{"compound": "PbBr2", "space_group": "P63mc", "system": "sheet, 4 layers", "method": "PBEsol", "calculated direct gap E_g,dir [eV]": 2.478, "expt.": "bulk PbBr2 (Pnma): band gap 4.23 eV (from exciton spectrum)"}
{"compound": "4H-carborundum", "method": "PBE0@PBE", "calculated direct gap E_g,dir [eV]": 5.047, "expt.": "SiC (cubic, F-43m): smallest direct gap 6.0 eV (300 K)"}